{"formula": "α-cristobalite SiO2(101) with 4.9 single silanols per nm²", "case": "band of the Hf-Cl stretch of Cl bonded to Hf (the lower in wavenumber of 2 such; one mode per cell) at the reacting site after the step Ta-O-H* + HfCl4 → Ta-O-HfCl3* + HCl (earlier: TaCl5 binds at O-H and loses Cl as HCl, then H2O replaces the grafted group's Cl with OH, releasing HCl (four times)), 1.6 nm² cell", "xc": "rev-vdW-DF2", "remark": "not checked against measurements; the product may have lower forms; less sure, as it couples to atoms that were held", "IR intensity per cell with the field normal to the surface [km/mol]": 0.1}
{"formula": "rhombohedral indium gallium zinc oxide (ZnInGaO4)", "sg": "No. 160", "case": "substitutional Si on the Zn site (SiZn), modeled as ordered, q = +2 defects at 1E20/cm³, 300 K, single-mode relaxation-time approximation, no phonon scattering by electrons or holes", "xc": "HSE06 (partly with r2SCAN force constants) + T-matrix and Boltzmann transport", "remark": "the same calculation in r2SCAN missed its lab check on dopants that give free carriers; the defect's scattering is probably a little low; the real, disordered material conducts heat much less well", "MFP below which phonons contribute 50% of the lattice thermal conductivity [nm]": 200}
{"formula": "C dangling bond (backed by three C, a C on a Si site of the top layer) with added S near the interface of SiO2 on the polar faces of 4H-SiC (model 4)", "case": "4H-SiC(0001) Si-face/SiO2, interface no. 1, 1.1 Å on the semiconductor side", "xc": "r²SCAN", "remark": "one site in one model; the site was built around H, so may be tight; a lower structure may be missing; its depth differs with its charge; not checked against measurements", "passivation reaction energy (negative if exothermic) exchanging atoms with orthorhombic S8 (Fermi level at mid-gap of 4H-SiC) [eV]": 0.78, "passivation reaction energy (negative if exothermic) from H2S, releasing H2 (Fermi level at mid-gap of 4H-SiC) [eV]": 1.06}
{"formula": "(111) face of TiN with NH filling all positions of the missing next nitrogen layer", "case": "N atom (in C6H18N3Zr; bonded to 2 C and Zr; accepting an H bond from N; one of 3 alike) of the adsorbed product of the step N-H* + Zr(NMe2)4 → N-Zr(NMe2)3* + HNMe2, areal coverage of 1.08 per square nanometer", "xc": "PBEsol ΔSCF on r2SCAN+rVV10 geometries", "remark": "not checked against measurements; an idealized termination; the product may have lower forms; the hole is probably overscreened in this small cell", "N 1s XPS chemical shift vs. N bonded to 2 C and Zr in gas-phase Zr[N(CH3)2]4 (adsorbate-free surface work function added) [eV]": -2.34}
{"formula": "Sc-O bond breaking by H2O in the water-solvated Sc(OH)2(H2O)-OSc(OH)2(H2O) cluster model of Sc2O3", "case": "hydrolysis in pure water, 3 additional explicit water molecules", "xc": "r2SCAN-D4/SMD//B3LYP-D4", "remark": "this method missed its lab check; the metal has fewer neighbors than in many solids, so may react far more easily than its film; the metal may hold too few waters; ωB97M-V's barriers on metals are below measured ones; forms with a further bridge, which can be much lower, were left out", "effective activation Gibbs energy at 25 °C (maximum rise above the lowest preceding minimum, reactants included) [kJ/mol]": 29.8, "log10(k_Eyring/s⁻¹) per bond at 25 °C in pure water": 7.6}
{"formula": "gas-phase silylation reaction Ta(N(CH3)2)5 + Si2H6 → Ta(N(CH3)2)4(SiH3) + SiH3N(CH3)2", "xc": "PW6B95-D3(BJ)//ωB97X-D3(BJ)", "remark": "not checked against measurements", "ΔH_rxn at 298 K [kJ/mol]": 17.1}
{"formula": "H loss from cyclo[CH(CH2CH3)CH2CH2CH2CH2]* to the surface, giving cyclo[C(CH2CH3)CH2CH2CH2CH2]* + H*, on Rh(100)", "xc": "harmonic transition-state theory on r2SCAN+rVV10//rev-vdW-DF2", "remark": "the same calculation in rev-vdW-DF2 missed its lab check on barriers", "log10 of the forward rate constant in s⁻¹ at 200 °C": 7.8, "log10 of the forward rate constant in s⁻¹ at 300 °C": 8.7, "log10 of the forward rate constant in s⁻¹ at 400 °C": 9.3, "log10 of the backward rate constant in site⁻¹ s⁻¹ at 300 °C and unit coverages": 6.9, "log10 of the reaction probability per gas-surface collision at 300 °C": 0.0}
{"formula": "3-atom Sn cluster on the bare, p(2×2)-reconstructed Ge(100) surface with buckled dimers", "case": "most stable configuration found, no reaction with the surface", "xc": "r2SCAN+rVV10", "remark": "this method missed its lab check; the flat form isn't level", "energy gain per atom on clustering of isolated adatoms (positive if clustering is favourable) [eV]": 0.38, "energy required to detach a single atom from the cluster onto the bare surface as an isolated adatom [eV]": 0.45, "mean adsorption energy per atom relative to free atoms (positive = exothermic) [eV]": 3.57}
{"formula": "gallium zinc oxide (amorphous, 1 Ga per 2 Zn)", "case": "O atom (neighbours Zn at 1.85 Å (which has 4 O), Zn at 1.88 Å (4 O), Zn at 1.89 Å (4 O)), undefected host, quenched structure no. 7, broadening width 1 eV, energies corrected to reproduce the experimental peak in ZnO", "xc": "r2SCAN with half a core hole", "remark": "not checked against measurements; a learned potential made the glass", "X-ray absorption cross-section σ at O K-edge peak 1 of 2 [Mb]": 1.11, "cross section at the 2nd of 2 maxima in the O K-edge NEXAFS [Mb]": 0.57}
{"formula": "hexagonal germania", "case": "P–vacancy complex (PGe–VO), charge -1, C1 symmetry, local vibrational mode: the 3rd highest of 7, mostly of atoms other than the defect's P, in a phonon gap", "xc": "r²SCAN", "squared amplitude of the normalised mass-weighted eigenvector on one O atom at a distance of 1.58 Å from the defect P": 0.61, "squared amplitude of the normalised mass-weighted eigenvector on one O atom at a distance of 1.59 Å from the defect P": 0.10, "mode kinetic energy fraction on the defect P": 0.09, "mode KE fraction on one nearby Ge": 0.07, "squared amplitude of the normalised mass-weighted eigenvector on one O atom at a distance of 1.48 Å from the defect P": 0.06, "squared amplitude of the normalised mass-weighted eigenvector on one O atom at a distance of 1.55 Å from the defect P": 0.02}
{"formula": "m-hafnia", "case": "Mg interstitial (Mg_i), in the q = +2 charge state", "xc": "GGA-PBEsol", "distance between Mg and its nearest O neighbour [angstrom]": 1.91, "spring constant for stretching between magnesium and the closest oxygen atom [eV/Å²]": 8.9, "2nd shortest Mg-O interatomic distance around Mg [angstrom]": 1.92, "radial Mg–O force constant kr (2nd closest neighbouring O atom) [eV/Å²]": 8.1, "Mg–O distance (3rd nearest O atom) [angstrom]": 1.99, "Mg–O bond-stretching force constant k (3rd closest O atom) [eV/Å²]": 4.8}
{"formula": "indium zinc oxide (amorphous, 1 In per 5 Zn)", "case": "O atom (bonded to 1 In and 3 Zn; 1.69 Å from the defect) at interstitial H (charge +1; as a hydroxyl; nearest metals Zn at 2.4 Å, Zn at 2.4 Å, Zn at 2.5 Å, Zn at 2.6 Å and Zn at 2.7 Å)", "xc": "r²SCAN", "remark": "not checked against measurements; a learned potential made the glass; includes a lasting rearrangement of the glass; without the cell's charged background, about 0.2 eV higher per unit of positive charge; with the core hole its sign may differ", "initial-state ΔBE(O 1s) vs. the O mean in the defect-free film [eV]": 0.03, "O 1s BE shift (initial state only, same atom, defective minus pristine) [eV]": 0.01}
{"formula": "Ta_Se defect in a free-standing 2H-WSe2 monolayer", "xc": "rev-vdW-DF2", "remark": "a lower bound, as the guest's own compounds aren't counted; not checked against measurements", "formation energy in charge state 0, W-rich conditions, with Ta in equilibrium with bcc Ta [eV]": 4.09, "formation energy in charge state 0, Se-rich conditions, with Ta in equilibrium with bcc Ta [eV]": 4.83}
{"formula": "aqueous Ta-O scission with H3PO4 as the etching species (TaO(OH)2-OTaO(OH)2 cluster for Ta2O5)", "case": "no further explicit waters, etchant at 1 mol/L, an alternative to the lowest path found, a path on which the metal first binds the new group", "xc": "ωB97M-V/C-PCM//B3LYP-D4", "remark": "this method missed its lab check; the metal has fewer neighbors than in many solids, so may react far more easily than its film; the metal may hold too few waters; ωB97M-V's barriers on metals are below measured ones; forms with a further bridge, which can be much lower, were left out", "effective activation Gibbs energy at 25 °C (maximum rise above the lowest preceding minimum, reactants included) [kJ/mol]": 100.1}
{"formula": "silicon (Si)", "case": "Bi–vacancy pair (BiSi–VSi), charge 0, spin 1/2, about Cs symmetry, nucleus: Bi with 3 Si at 2.71 Å, part of the defect, 3.35 Å from the atom with the most spin", "xc": "HSE", "remark": "the ground state is unsure; may be spin-contaminated; the isotropic part lacks core polarization", "principal hyperfine constant A of ²⁰⁹Bi with the least absolute value [MHz]": 1777, "²⁰⁹Bi hyperfine tensor eigenvalue middle in magnitude [MHz]": 1796, "largest-magnitude principal value of the ²⁰⁹Bi hyperfine tensor [MHz]": 1989}
{"formula": "Al0.67Sc0.33N, layered hexagonal, buckling suppressed by constraint, cation-site dopants Zn (2.08%) and Si (2.08%)", "case": "zero stress, one Al30Sc16SiZnN48 special quasirandom structure (SQS)", "xc": "r2SCAN+rVV10", "effective coordination of Si atoms": 4.4, "mean interatomic distance from Si to its bonded neighbors [angstrom]": 1.855, "effective coordination of N atoms": 4.5, "mean interatomic distance from N to its bonded neighbors [angstrom]": 2.010}
{"formula": "α-Ga2O3 (R-3c) with Nb on 3.12% of the Ga sites (1.3×10²¹ cm⁻³)", "case": "periodic array of neutral dopants, at the undoped r2SCAN lattice, no spin-orbit coupling", "xc": "HSE06 on r2SCAN geometries", "remark": "not checked against measurements", "Nb share of the CB edge [%]": 0.3, "conduction-band-edge spin splitting ΔEc (minority − majority) [eV]": 0.018}
{"formula": "SiH3 adsorbed on O-precovered Ru(10-15) with 8.9 O atoms per nm²", "case": "A = 1.35 nm²", "xc": "rev-vdW-DF2", "remark": "this method missed its lab check on clean surfaces; the layer rearranges into a higher form than its reference, and a lower one may exist; an adsorbed state may be short-lived; the search may have missed a lower arrangement of the layer", "E_ads − E_ads(clean surface), positive if weaker [eV]": 0.57}
{"formula": "silylation channel of the gas-phase CoCl2 + SiHCl3 reaction leading to Co(SiCl3)Cl + HCl", "xc": "r2SCAN-D4//ωB97X-D3(BJ)", "remark": "not checked against measurements; a ground state's spin is unsure", "ΔH_rxn at 298 K [kJ/mol]": 139.5}
{"formula": "hydroxylated α-Al2O3(0001), with 15.3 bridging OH per nm²", "case": "band of the Al-O stretch of OH bonded to two Al and Hf (mixed with the Al-O stretch of OH bonded to two Al; one mode per cell) at the reacting site after the step O-H* + O-Hf(OH)3* → (O)2Hf(OH)2* + H2O (earlier: HfCl4 binds at O-H and loses Cl as HCl, then H2O replaces the grafted group's Cl with OH, releasing HCl (three times)), 1.4 nm² cell", "xc": "GGA-PBEsol", "remark": "not checked against measurements; the product may have lower forms; less sure, as it couples to atoms that were held; rough, from few k-points", "IR intensity per cell summed over both in-plane directions [km/mol]": 76}
{"formula": "transition state of the gas-phase protolysis Rh(hfac)(CO)2 + CH3CH(CH3)OH → Rh(CH3CH(CH3)O)(CO)2 + Hhfac", "case": "singlet path; Hhfac: hexafluoroacetylacetone (enol), hfac: hexafluoroacetylacetonate", "xc": "ωB97X-D3(BJ)", "bond-forming H···O distance [angstrom]": 1.72, "Mayer bond order of the forming H-O bond": 0.11}
{"formula": "unsaturated bond on a Si atom bonded to three C atoms, close to the interface of Al2O3 on 4H-SiC(0001)", "case": "0.8 Å into the 4H-SiC from interface 1, the Si face, (0001), of 4H-SiC against Al2O3, total charge 0, reaction: Si• + HCl → Si-Cl + H", "xc": "HSE", "remark": "one path at one site in one model; the start was held apart, and is no minimum; a doubtful saddle; no saddle lies above both ends; not checked against measurements", "forward barrier height [eV]": 0.00}
{"formula": "monoclinic zirconium dioxide", "sg": "No. 14", "case": "Nb–O complex (Nb_Zr–O_i), charge -2, spin 1/2, about C1 symmetry, nucleus: Nb with 8 O at 2.04 to 2.39 Å, part of the defect and with the most spin", "xc": "HSE", "remark": "transition-metal guests' couplings missed their lab check; much of the isotropic part may be the PAW potential's error; the PAW potential put a test molecule's isotropic part far off; the orbital term is left out, and may be large", "⁹³Nb Fermi contact hyperfine coupling a_iso [MHz]": -249}
{"formula": "gas-phase dissociation SeCl(NHtBu)⁻ (in loosely held pieces) → SeCl + NHtBu⁻", "xc": "ωB97M-V//ωB97X-D3(BJ)", "remark": "not checked against measurements", "reaction energy for dissociation at 0 K [eV]": 3.63}